First-principles data

With rev-vdW-DF2, we obtain for CH₃CH(CH₃)OH/Ir(111) (methylcyclopentadienyl precoverage 1.9 nm⁻²) (1.61 nm² surface supercell) (remark: this method missed its lab check on clean surfaces; the clean surface's cell may differ in width; it binds differently on the clean surface) a weakening of adsorption relative to the clean surface (positive if weaker) of 0.23 eV.
With r2SCAN+rVV10//rev-vdW-DF2, we obtain for C₂H₅/Ru(0001) (methylcyclopentadienyl precoverage 1.9 nm⁻²) (1.59 nm² surface supercell) (remark: the same calculation in rev-vdW-DF2 missed its lab check on clean surfaces; the clean surface's cell may differ in width) a weakening of adsorption relative to the clean surface (positive if weaker) of 0.20 eV.
Calculations on Rh(Me-amd)(CO)2 adsorbed on Rh(111) precovered with 6.4 CH3 per nm² (1.57 nm² cell, Me-amd: N,N'-dimethylacetamidinate) with RPBE//rev-vdW-DF2 (remark: the same calculation in rev-vdW-DF2 missed its lab check on clean surfaces; a ligand is bound by another atom than usual) yield a weakening of adsorption relative to the clean surface (positive if weaker) of 0.98 eV.
With RPBE//rev-vdW-DF2, we obtain for SiH₂CH₃ adsorbate on the Co/Si-terminated CoSi(100) surface carrying 1.9 C2H5C5H4 per nm² (1.56 nm² surface supercell) (remark: the same calculation in rev-vdW-DF2 missed its lab check on clean surfaces; the clean surface's cell may differ in width) a weakening of adsorption relative to the clean surface (positive if weaker) of -0.03 eV.
Calculations on SiH₃Cl on the Ni-terminated (100) surface of δ-Ni₂Si (axes b < a < c) bearing 5.7 Cl atoms per nm² (1.05 nm² surface supercell) with optB88-vdW//rev-vdW-DF2 (remark: the same calculation in rev-vdW-DF2 missed its lab check on clean surfaces; the layer rearranges into a higher form than its reference, and a lower one may exist; it may split as it lands) yield a weakening of adsorption relative to the clean surface (positive if weaker) of 0.38 eV.
Calculations on MoH2Cp2 adsorbed on Si-terminated tetragonal MoSi2(112) precovered with 4.8 CH3 per nm² (1.65 nm² surface supercell) with rev-vdW-DF2 (remark: this method missed its lab check on clean surfaces; an adsorbed state may be short-lived; it binds differently on the clean surface) yield a weakening of adsorption relative to the clean surface (positive if weaker) of 0.90 eV.
Calculations on the SiH₂Cl₂ adsorbate on the Si termination of NbSi₂(101̄2) with an existing CH₃ adlayer (7.8 CH₃ nm⁻²) (1.53 nm² surface supercell) with rev-vdW-DF2 (remark: this method missed its lab check on clean surfaces; the surface itself rearranges; it may split as it lands; an adsorbed state may be short-lived; may include a further rebuilding of the surface; it binds differently on the clean surface) yield a weakening of adsorption relative to the clean surface (positive if weaker) of 0.64 eV.
Calculations on MoHCp(CO)3 adsorbed on Mo(110) precovered with 11.4 H per nm² (1.75 nm² cell) with optB88-vdW//rev-vdW-DF2 (remark: the same calculation in rev-vdW-DF2 missed its lab check on clean surfaces; it may split as it lands; an adsorbed state may be short-lived) yield a weakening of adsorption relative to the clean surface (positive if weaker) of 0.99 eV.